When H2PO4⁻-induced splitting of Al(OH)2(H2O)-NHAl(OH)2(H2O) (AlN model cluster) at its Al–N bond under aqueous conditions (with 3 extra explicit water molecules and 1 M etchant, route where the new group first attaches to the metal) is calculated with ωB97M-V/SMD//B3LYP-D4 (remark: this method missed its lab check; includes the metal's uptake of water; the metal may hold too few waters; forms with a further bridge, which can be much lower, were left out), the Gibbs free energy of the first transition state (Al-O bond formation) relative to the separated reactants at 25 °C is -2.6 kJ mol⁻¹ and the free energy of the product complex with respect to the isolated reactants at 25 °C is -88.2 kJ mol⁻¹. When a free-standing 6-cation-layer film of hexagonal P-3m1 La2O3 with (0001) faces (indexed on a 3.9 × 3.9 × 6.1 Å cell, 2×2 cell, bare, doped with 2 N for O and 1 O vacancy per 53 Å² cell, dopants in the outermost cation layer) is calculated with r²SCAN+rVV10 (remark: not checked against measurements), the mean number of cations bound to N is 6, the avg. bond length (N) is 2.690 angstrom, the average Bader charge on the nitrogen atoms is -1.75 e, the minimum distance between nitrogen atoms is 3.93 angstrom, the minimum N–oxygen vacancy separation is 2.80 angstrom and the avg. bond-vector change (far from dopants) is 0.01 angstrom. We ran HISS + transition-state theory with a kT/h prefactor on an Ga3≡N• dangling bond near the Al2SiO5/GaN(0001) interface (1.1 Å into the GaN from interface 2, the N face, (000-1), of GaN against Al2SiO5, total charge 0, reaction: N-H + H′2 → N-H′ + HH′) (remark: one path at one site in one model; not checked against measurements) and found that its log10 of the ZPE-corrected forward rate constant in s⁻¹ at 125 °C is -6.7, its log10 of the ZPE-corrected forward rate constant in s⁻¹ at 400 °C is 1.5, its log10 k_r (s⁻¹, ZPE-corrected, T = 125 °C) is -6.7 and its log10 k_r (s⁻¹, ZPE-corrected, T = 400 °C) is 1.5. When the ligand transfer F* + BCl3 → Cl* + BFCl2, which hands Cl to a top Y atom (originally bonded to 8 F) on YF3 surface with (010) orientation (simulation cell with a 1.66 nm² cross-section parallel to the surface) is calculated with r²SCAN+rVV10 (remark: not checked against measurements), the most strongly bound state energy found, relative to the isolated reactants is -1.59 eV and the ΔE_r from the lowest-energy bound state found to the separated products is 1.10 eV. When Al(N(CH3)2)3F on D023-ZrAl3(110), Al-terminated is calculated with optB88-vdW//rev-vdW-DF2 (remark: the same calculation in rev-vdW-DF2 missed its lab check), the ΔE_f (vs. Al(s), CH4(g), NH3(g), HF(g), H2(g)) is -0.15 eV. When a vertically stacked bilayer of ZrSSe over PtSe2 (ZrSSe ordered Se-Zr-S from below) in AbC CbA stacking (sites labeled bottom to top, uppercase for anions and lowercase for cations, strained to the same lattice parameter) is calculated with optB86b-vdW (remark: not checked against measurements), the potential step ΔV (upper minus lower vacuum) is -152.2 mV. When an In atom (neighbours O at 2.08, 2.08 and 2.20 Å; nearest metal Zn at 3.04 Å; 4.01 Å from the defect) with the most spin in its sphere at an O vacancy holding one H (charge 0; as H on metal; the missing O was bonded to 2 Ga and 1 Zn; nearest metals Zn at 1.8 Å, Ga at 2.0 Å, Ga at 2.8 Å, Ga at 3.7 Å and Ga at 4.0 Å) in InGaZnO4 in a low-density amorphous state at 5.24 g/cm³ is calculated with HSE06 on r²SCAN geometries (remark: a learned potential made the glass; this form is never the stable one in HSE06), the integrated s spin density within the atom's PAW sphere is 0.238 electrons, the p-electron spin moment of the atom within its PAW sphere is 0.087 electrons and the d component of the site-projected spin magnetisation (PAW sphere) is 0.002 electrons. When H2O2/HF-mediated oxidation of the Ge-Ge bond of GeH2(OH)-GeH3 (cluster model for Ge) in water (3 extra explicit H2O, preassociated etchant at 1 mol/L, multistep oxidation) is calculated with ωB97M-V/C-PCM//B3LYP-D4 (remark: this method missed its lab check; probably too high, as this functional overestimates saddles with a long O-O bond; ωB97M-V's barriers for Ge and SiGe are far above those from measured etch rates), the Gibbs energy of activation at 25 °C taken as the largest increase from the reactants or any preceding minimum is 123.1 kJ mol⁻¹ and the log10 of the Eyring rate constant per bond (s⁻¹) at 25 °C and 1 M preassociated etchant is -8.8. We ran PBEsol on r²SCAN geometries on sodium diffusing by the vacancy mechanism in NbSi2 [P6222] (substitutional on the Si site, paired with V_Si) (remark: not checked against measurements; activation energies built on it missed their lab check) and found that its E_m along [001] is 1.47 eV, its upper bound on the 3D migration barrier is 1.58 eV and its maximum saddle-point energy of the dopant-moving jumps, with the lowest dopant–vacancy pair as zero is 0.08 eV. When an O atom (bonded to 1 In and 2 Ga at 1.84 to 2.12 Å) in amorphous In-Ga oxide (In:Ga = 1:5) (defect-free, quenched sample 8) is calculated with LAK on r²SCAN geometries (remark: such values missed their lab check; a learned potential made the glass), the ¹⁷O quadrupole coupling C_Q (eQV_zz/h) is 4.66 MHz. We ran HSE06 ΔSCF on r²SCAN+rVV10 geometries on a surface Ge atom (bonded to 3 Ge, and to C of the adsorbate; 0.5 Å below the adsorbate-free surface's top heavy atom) beside intact adsorbed acetone on clean Ge(100)-p(2×2) with buckled dimers (θ = 0.78 nm⁻²) (remark: a 3p hole stands in for the 3d one) and found that its Ge 3d5/2 core-level binding energy (CLBE, from the surface's pre-adsorption vacuum level, aligned to one measured peak) is 33.65 eV and its Ge 3d5/2 BE shift from the substrate signal is -0.18 eV. We ran rev-vdW-DF2 on the band of the antisymmetric N-H stretch of weakly hydrogen-bonded NH2 bonded to Si (one mode per cell) at the reacting site after the step N-H* + N-HfCl3* → (N)2HfCl2* + HCl (earlier: HfCl4 binds at N-H and loses Cl as HCl) on β-Si3N4(0001) with 6.0 NH2/nm² and 6.0 NH/nm² (cell covering 1.5 square nanometres) (remark: not checked against measurements; the product may have lower forms) and found that its out-of-plane IR intensity per cell is 5.0 km/mol. When substitutional Sn on the Zr site in amorphous Cu50Zr50 (arithmetic mean over sites) is calculated with RPBE on r²SCAN geometries (remark: not checked against measurements; a learned potential made the glass; only 1 site gave a value), the E_sub with μ_Sn and μ_Zr set to the bulk elements is -0.45 eV. We ran HISS on O_As in zinc-blende AlAs [F-43m] (total spin moment of 1 μB in the 0 charge state and 0 μB in the -1 charge state) (remark: one vibration describes it poorly; such values missed their lab check) and found that its Huang-Rhys parameter for charge state 0, from the relaxed geometry of charge state -1 is 62, its accepting-mode phonon energy ħΩ for charge state 0, along the 0/-1 configuration coordinate is 17 meV, its Huang-Rhys parameter for charge state -1, from the relaxed geometry of charge state 0 is 29, its accepting-mode phonon energy ħΩ for charge state -1, along the 0/-1 configuration coordinate is 24 meV and its spectral width of the emission at T = 0 K (h⁺ capture, initial q = -1) is 0.27 eV. We ran r²SCAN + T-matrix and Boltzmann transport on C_Al in alpha-Al2O3 [R-3c] (-1 charge state, 1 × 10²⁰ defects per cm³, excluding scattering by free carriers, isotropic average) (remark: this method missed its lab check on dopants that give free carriers; the defect's scattering is probably a little low) and found that its decrease in the lattice contribution to the thermal conductivity at 300 K is 24 % and its thermal resistivity increment ΔW (300 K) is 7.9 m K/kW. When a Zn atom (bonded to 4 O; 3.34 Å from the defect) at an O vacancy holding two H (charge 0; as two H on metals; the missing O was bonded to 1 Ga and 3 Zn; nearest metals Ga at 1.8 Å, Zn at 2.0 Å, Zn at 2.7 Å, Zn at 2.8 Å and Zn at 3.1 Å) in amorphous Ga-Zn-O with Ga:Zn = 1:5 is calculated with r2SCAN (remark: not checked against measurements; a learned potential made the glass; with the core hole its sign may differ), the initial-state ΔBE(Zn 1s) vs. the Zn mean in the defect-free film is 0.03 eV and the change in the atom's initial-state Zn 1s binding energy on introducing the defect is 0.07 eV.